## Ta3NbAl12 in Im-3m
OFR2 results
mean density of states in a window of roughly ±0.4 eV centred on EF: 0.532 states/eV per atom

## K2SrPbSn2O7 in P3
GGA-PBEsol results
median optical excitation energy: 6.753 eV
orientationally averaged effective hole mass (harmonic average): 4.637 m_0